First-principles data

Formula & Space group & Theory & Result \\
\hline
CeBr$_2$Cl$_2$ & P2/c & HSE06 & computed band gap 2.18 eV \\
Zn2GeS4 & I-42m & r2SCAN & computed band gap 2.95 eV \\
GdPdPt$_4$ & F-43m & r2SCAN & largest atomic moment 7.05 μB; magnetisation 0.79 T; size of the spin polarisation at Fermi level 23 %; lead of parallel spins over the best other order 6 meV per magnetic atom \\
Na$_2$B$_4$O$_6$(C$_2$O$_4$) & P1 & r2SCAN & electronic permittivity by r2SCAN 2.28 \\